First-principles data

* amorphous InGaZnO4 of low density (5.24 g/cm³), O atom (bonded to 1 In and 2 Ga; 3.04 Å from the defect) at an O vacancy (charge +2; the missing O was bonded to 1 In and 2 Ga; nearest metals Ga at 1.9 Å, Ga at 2.0 Å, In at 2.6 Å, In at 3.0 Å and Zn at 3.5 Å): DFT (r2SCAN) (remark: not checked against measurements; a learned potential made the glass; without the cell's charged background, about 0.2 eV higher per unit of positive charge; with the core hole its sign may differ) O 1s binding energy shift in the initial-state approximation, relative to the O mean in the pristine film 0.71 eV, O 1s binding energy shift in the initial-state approximation, relative to the same atom without the defect 0.24 eV
* amorphous SiO2 with 4.1 OH/nm², WF6 adsorbed on a full inhibitor layer of (dimethylamino)trimethylsilane (bound by SiMe3(NMe2) + H* → SiC3H9* + C2H7N; 2.8 per nm²), less one molecule per cell,, 1.45 nm² cell, gas at 10 Pa: transition-state theory on ωB97M-V//r2SCAN+rVV10 (remark: not checked against measurements; one patch of a glass that a learned potential made; the slab has a lower form; with estimated vibrations) common logarithm of the fraction of sites occupied by the intact molecule at equilibrium at 400 °C, disregarding reactions -9.6
* a-InGaZnO (In:Ga:Zn = 1:3:2), Ga atom (bonded to 4 O; 2.38 Å from the defect) at interstitial H (charge +1; as a hydroxyl; nearest metals Zn at 2.2 Å, Zn at 2.4 Å, Ga at 2.4 Å, Zn at 2.5 Å and Zn at 2.5 Å): HSE06 on r2SCAN geometries (remark: such values missed their lab check; a learned potential made the glass) C_Q(⁷¹Ga) 22.5 MHz
* gas-phase dissociative electron attachment e⁻ + Bi(OMe)2 → Bi(OMe)⁻ + OCH3: B2GP-PLYP-D3(BJ)//ωB97X-D3(BJ) (remark: not checked against measurements) E_th (thermochemical, 0 K) 1.02 eV
* Rh/Rh(111), single adatom at an A-type step with alternating Rh and Sb edge atoms: r2SCAN+rVV10 (remark: this method missed its lab check on metal adatoms; the adatom is metastable, as it's lower once it enters or rearranges the surface; the slab's magnetism may be an artefact; the added element's arrangement is assumed) adsorption energy of the adatom attached to the step from the lower terrace, free-atom reference (negative = bound) -5.185 eV
* amorphous HfO2 with 6.7 OH/nm², reaction Hf(NMe2)4 → HfC8H24N4(H)* (in which the surface's O-H bond parts, with what it took from the surface in brackets; Hf(NMe2)4 = tetrakis(dimethylamido)hafnium) at a full inhibitor layer of aniline (bound by aniline + OH* → C6H6N* + H2O; 4.2 per nm²), 1.19 nm² cell: HSE06-D3(BJ)//r2SCAN+rVV10 (remark: not checked against measurements; a product has no bond to the surface, and might desorb; one patch of a glass that a learned potential made) reaction energy from the separated reactants to the adsorbed products -0.45 eV
* 4H-SiC(0001) with bilayer-height steps and H termination away from the reaction site, reaction Br* + H* → HBr(g) (recombinative desorption) at two neighbouring atoms of a step's edge (C-Br and C-H), 2.62 nm² cell: r2SCAN+rVV10 difference in zero-point energy between the separated products and the reactant state (products minus reactant) -0.18 eV
* interstitial O in a stack of amorphous HfO2 between Ru(0001) electrodes, 3.5 Å inside the electrode from interface 1, 10.5×10¹³ per cm²: DFT (r2SCAN) (remark: one site in one model) distance from the O atom to its nearest bonded neighbour, Ru 1.9 Å, charge state of the O atom by Bader charge partitioning -0.98 e
* Si(100)-(2×1), with one H on each dimer atom, reaction Si-H* + Hf(OMe)4 → Si-Hf(OMe)3* + MeOH (ligand exchange on a hydrogen-ended surface), 1.18 nm² cell: HSE06-D3(BJ)//r2SCAN+rVV10 (remark: not checked against measurements) surface reaction barrier from the adsorbed reactant, E_act 1.11 eV, E_TS relative to separated reactants 0.52 eV, reverse activation energy from the adsorbed products 0.79 eV, E_a,overall incl. desorption (largest energy increase from any state to a later one) 1.11 eV
* Al(N(CH3)2)2(CH3) adsorbed on Al-terminated γ-TiAl(110): detailed balance with unit sticking on optB88-vdW//rev-vdW-DF2 (remark: the same calculation in rev-vdW-DF2 missed its lab check on binding energies) base-10 logarithm of the desorption rate constant in s⁻¹ at 200 °C -7.1, base-10 logarithm of the desorption rate constant in s⁻¹ at 300 °C -2.3, base-10 logarithm of the desorption rate constant in s⁻¹ at 400 °C 1.1
* otherwise hydrogen-terminated Si(001) 2x1 surface, reaction SiH3CH3(g) → SiH3* + CH3* (dissociative adsorption; SiH3 goes to the Ge atom and CH3 to the Si atom) at the two atoms of one dimer (bare Si and bare Ge), 2.36 nm² cell: r2SCAN+rVV10 zero-point energy correction to the activation energy from the adsorbed state 0.00 eV, ZPE correction to the transition state energy, referenced to the separated reactants 0.03 eV, ZPE(adsorbed state before reaction) − ZPE(separated reactants) 0.03 eV, zero-point energy correction to the reaction energy from the separated reactants to the product 0.03 eV
* Pca2_1 ZrO2 (111) slab in vacuum (3 cation layers), polar axis c, with 4 H2O taken up on each face per 46 Å² cell: r2SCAN on r2SCAN+rVV10 geometries (remark: the same calculation in r2SCAN+rVV10 missed its lab check; includes the effect of the field from its faces' net charge) total-energy change on adsorption per H2O added to the pristine slab (negative if stabilizing) -1.126 eV
* Al_Hf–V_O complex at the 180° (100) domain wall in orthorhombic Pca2_1 Hf0.5Zr0.5O2, with the tetragonal pattern reversed and the polar layers in register, cations ordered in planes that alternate along c, charge +1, defect at (0, 0, 0) and (-0.25, -0.25, 0.25) of the non-polar parent's cell, 3-fold O site, one defect per 51 Å² of wall: r2SCAN+rVV10 (remark: not checked against measurements; the wall slides freely from some places; uncorrected for its images' field, which can attract the wall) energy of attraction between the defect and the domain wall (negative if they repel) 0.738 eV
* gas-phase reaction GeH3(OtBu) → GeH3 + OtBu: a collision-limit estimate on CCSD(T)//PBE0-D3(BJ) (remark: not checked against measurements) log10 of the upper-bound first-order rate constant (s⁻¹) in the high-pressure limit at 200 °C -22.5, log10 of the upper-bound first-order rate constant (s⁻¹) in the high-pressure limit at 300 °C -15.4, log10 of the upper-bound first-order rate constant (s⁻¹) in the high-pressure limit at 400 °C -10.3
* gas-phase reaction HfF2(OH)2 → HfF(OH)2 + F: a collision-limit estimate on ωB97M-V//PBE0-D3(BJ) (remark: not checked against measurements) log10 of the upper-bound first-order rate constant (s⁻¹) in the high-pressure limit at 200 °C -56.6, log10 of the upper-bound first-order rate constant (s⁻¹) in the high-pressure limit at 300 °C -43.8, log10 of the upper-bound first-order rate constant (s⁻¹) in the high-pressure limit at 400 °C -34.9
* cubic Sc2O3 (Ia-3), aluminum substitutional on scandium, in its lowest form at each charge: hybrid DFT (HSE06) (remark: the supercell may bias an open shell's anisotropy; not checked against measurements) defect level E(0/-1) − E_v, hydrostatic strain with ΔV/V₀ = -1.5% 5.639 eV, defect level E(0/-1) − E_v, hydrostatic strain with ΔV/V₀ = +1.5% 5.540 eV, charge transition level ε(0/-1) relative to the VBM at -2% biaxial strain in the (001) plane, most favorable defect orientation 5.596 eV, charge transition level ε(0/-1) relative to the VBM at +2% biaxial strain in the (001) plane, most favorable defect orientation 5.423 eV, CTL (0/-1) from the valence band edge at -1% strain, [110] uniaxial loading, most favourable orientation 5.579 eV, CTL (0/-1) from the valence band edge at +1% strain, [110] uniaxial loading, most favourable orientation 5.548 eV